DFT results

Within ωB97M(2)//PBE0-D3(BJ), the gas-phase reaction In(iBu)Cl2 → InCl2 + iBu (remark: not checked against measurements) is found to have a bond dissociation enthalpy, ΔH_298 of 262.9 kJ/mol.
Within r2SCAN, a boron interstitial defect in monoclinic hafnium(IV) oxide in P21/c (net spin 1 μB at charge -2 and 0 μB at charge -3, in a metastable form at charge -2) (remark: one charge is never the lowest (negative U); the host also self-traps holes; such values missed their lab check) is found to have a PL FWHM (0 K, hole capture, initial charge -3) of 0.46 eV.
Within r2SCAN+rVV10, polar orthorhombic (Pca21) ZrO2 with Co on 3.12% of the cation sites and compensating vacancies on 1.56% of the O sites (stress-free, one quasi-random Zr31CoO63 cell, single domain, axis 1 the long one and 3 along the polarization as counted from fluorite) (remark: not checked against measurements) is found to have an e33 of -1.52 C/m², an e31 of -1.54 C/m², an e32 of -1.91 C/m², an e15 of -0.24 C/m² and an e24 of 0.70 C/m².
held-flat layered hexagonal Ga0.75Sc0.25N with 6.25% O substituting on the anion sublattice and 2.08% charge-compensating vacancies on the cation sublattice (stress-free, one quasi-random Ga35Sc12N45O3 cell) was studied in HSE06 on r2SCAN+rVV10 geometries (remark: not checked against measurements), where its ΔE vs. wurtzite (B4) equals 253.4 meV per formula unit.
Within scalar-relativistic r2SCAN, an isolated pair of neutral S and Ar atoms (lowest electronic state found, spin-unrestricted) is found to have a Nα − Nβ at R = 2.8 Å of 2, a Nα − Nβ at R = 3 Å of 2 and a Nα − Nβ at R = 3.25 Å of 2.
An O atom (in C2H6GaO3; bonded to O and C) of the adsorbed product of the step O-GaMe2* + O3 → O-GaMe(CH2-OOOH)* (earlier: GaMe3 binds at O-H and loses Me as CH4) on hydroxylated α-cristobalite SiO2(101) (single silanols, 4.9 OH/nm²) (coverage 0.61 per nm²) was studied in PBEsol ΔSCF on r2SCAN+rVV10 geometries (remark: not checked against measurements; the product may have lower forms), where its O 1s core-electron binding energy shift (ΔCEBE) relative to O bound to O in an isolated O3 molecule equals -2.55 eV.
Within r2SCAN on r2SCAN+rVV10 geometries, a surface Mo atom (bonded to H, O and 10 Mo; 1.1 Å below the adsorbate-free surface's top heavy atom) beside reacted acetylacetone (enol) (split into C5H7O2 (on Mo) and H (on Mo)) on Mo(110), with half a layer of O in threefold hollows (2×1) (coverage 0.89 per nm²) (remark: other products may be lower) is found to have a Mo Bader charge (ground state) of 0.52 e and a Bader charge of Mo with the core hole (hole charge included) of 0.07 e.
Within harmonic transition-state theory on RPBE//rev-vdW-DF2, the reaction cyclo[CH(SiI3)CHCHCHCH]* → cyclo[CH(SiI2)CHCHCHCH]* + I* on Si-terminated PtSi(011) (axes b < a < c) is found to have a log10 of the forward rate constant in s⁻¹ at 200 °C of 4.5, a log10 of the forward rate constant in s⁻¹ at 300 °C of 6.0, a log10 of the forward rate constant in s⁻¹ at 400 °C of 7.0, a log₁₀(k_−1/s⁻¹), reverse step, per site with θ = 1 for each reacting adsorbate, T = 300 °C of -0.3 and a log10 of the reaction probability per gas-surface collision at 300 °C of -7.4.